Simulation summary

H₂O(a) → OH(a) + H(a) on Ru(0001) precovered with 1.3 2,4-dimethylpentadienyl/nm², 1.59 nm² cell, dmpd: 2,4-dimethylpentadienyl by r2SCAN+rVV10//rev-vdW-DF2 (remark: the same calculation in rev-vdW-DF2 missed its lab check on clean surfaces' barriers; the clean surface's cell may differ in width) => ΔE_TS relative to the clean surface (gas-phase reference for both) -0.10 eV